{"formula": "hexagonal AsPdSr", "sg": "P6₃/mmc, hexagonal", "case": "structure optimized with r2SCAN", "xc": "PBEsol + Boltzmann transport with a constant mean free path", "remark": "the same calculation in r2SCAN missed its lab check; so anisotropic that a polycrystal's value can lie far from the mean", "ordinary RH at 295 K (H ∥ a, low-field limit, negative if electron-like) [×10⁻¹⁰ m³/C]": 6.80, "normal Hall coefficient at 295 K in a weak magnetic field parallel to c (negative for n-type conduction) [×10⁻¹⁰ m³/C]": 4.83, "295 K ordinary Hall coeff. (low field, avg. over directions, − for electrons, + for holes) [×10⁻¹⁰ m³/C]": 6.14}
{"formula": "the gas-phase dissociation SnF4(CO) → SnF4 + CO", "xc": "B2GP-PLYP-D3(BJ)//ωB97X-D3(BJ)", "remark": "not checked against measurements", "bond dissociation energy (BDE) at 0 K [eV]": 0.26}
{"formula": "orthorhombic Ca₃Hf₂O₇", "sg": "Cmc2₁, orthorhombic", "xc": "DFT (PBEsol)", "remark": "not checked against measurements", "ε(0) (at 0 K)": 21.9}
{"formula": "hydroxylated β-Ga2O3(010), with 5.8 terminal OH and 5.8 bridging OH per nm²", "case": "reaction O-H* + O-Sn(NMe2)3* → (O)2Sn(NMe2)2* + HNMe2 (later ligand exchange; following O-H* + Sn(NMe2)4 → O-Sn(NMe2)3* + HNMe2; the grafted Sn is bonded to one O and one OH of the surface), 1.37 nm² cell", "xc": "rev-vdW-DF2//r2SCAN+rVV10", "remark": "not checked against measurements; the initial surface has a lower form", "energy of reaction to the separated products [eV]": 0.75, "reaction energy to the separated products at the best site found [eV]": -0.12, "reaction energy to the adsorbed products, before desorption [eV]": -0.67}
{"formula": "NO adsorbed on hydroxylated hexagonal La2O3(0001), with 10.0 OH per nm²", "case": "coverage 0.83 per nm², intact", "xc": "r2SCAN+rVV10", "remark": "one of several forms of this termination; the surface is metastable, as it has a lower form", "adsorbate net charge from Bader analysis [e]": -0.11, "vacuum level shift upon adsorption [eV]": 0.14, "modulus of the adsorbate's Hirshfeld-projected spin magnetic moment [μB]": 0.95}
{"formula": "ring-opening step cyclo[CCHCHCHCH]* -> CHCHCHCHC* on the Mo(321) surface", "xc": "RPBE//rev-vdW-DF2", "remark": "the barrier may be far too high, as the path may not begin at the reactant's lowest pose", "activation energy from the adsorbed reactant [eV]": 1.59}
{"formula": "hydroxylated monoclinic HfO₂(1̄11) with 2.3 terminal and 2.3 bridging OH/nm²", "case": "reaction O-H* + O-HfBr3* → (O)2HfBr2* + HBr (later ligand exchange; following O-H* + HfBr4 → O-HfBr3* + HBr; the grafted Hf is bonded to two O and one OH of the surface), 1.31 nm² simulation cell", "xc": "r2SCAN+rVV10", "remark": "not checked against measurements; other bonds change too", "energy of reaction to the separated products [eV]": 2.54, "reaction energy to the adsorbed products, before desorption [eV]": 1.90, "energy of desorption of the gaseous product [eV]": 0.63}
{"formula": "CpH adsorbed on Mo/N-terminated β-Mo2N(001)", "xc": "RPBE//rev-vdW-DF2", "remark": "the same calculation in rev-vdW-DF2 missed its lab check on binding energies", "G_ads (harmonic), 10 Pa, 200 °C [eV]": 0.20, "G_ads (harmonic), 10 Pa, 300 °C [eV]": 0.50, "G_ads (harmonic), 10 Pa, 400 °C [eV]": 0.79}
{"formula": "O at an interstitial site in amorphous Ga-Zn oxide (Ga:Zn = 2:1 at. ratio)", "case": "site with a peroxide configuration at q = 0, O–Ga = 1.90 Å and O–Zn = 2.15, 2.31 Å on one O, O–Zn = 2.01, 2.04 Å on the other", "xc": "r2SCAN meta-GGA", "remark": "a learned potential made the glass; not checked against measurements, and a related check on crystals missed; a single hole may be bound too weakly; one site in one model", "effective correlation energy U_eff [eV]": 0.21}
{"formula": "alpha-aluminium oxide", "case": "Os substituting for Al (OsAl), total magnetic moment 2 μB for q = +1 and 1 μB for q = 0", "xc": "HSE06 hybrid DFT", "remark": "such energies were too low in their lab check", "vertical emission energy for radiative electron capture at charge state +1 [eV]": 3.55, "vertical excitation energy from the defect level to the CBM, initial charge state 0 [eV]": 5.64, "photon energy of vertical emission on hole capture at charge 0, if radiative [eV]": 2.48, "vertical optical ionization energy, hole to the valence band, initial charge state +1 [eV]": 4.57}
{"formula": "ZrCl₄ on Si(100)-(2×1) with each dimer atom capped by a single F", "case": "0.85 intact molecules per nm²", "xc": "rev-vdW-DF2//r2SCAN+rVV10", "remark": "not checked against measurements; at best metastable, as a reacted form is lower in r2SCAN+rVV10", "adsorption energy, defined as E(adsorbate/surface) − E(surface) − E(free adsorbate) [eV]": -0.48}
{"formula": "WSi2", "sg": "I4/mmm", "case": "free-standing 2.97 nm thick (101) film, 30 atomic layers, both faces Si-terminated and cut 0.99 Å above the next W layer", "xc": "PBEsol on rescaled r2SCAN geometries", "remark": "not checked against measurements", "energy ΔE above the bulk crystalline phase (T = 0 K) [eV per atom]": 0.136, "effective surface energy γ_eff at 0 K (excess energy per nominal area) [J/m²]": 2.42}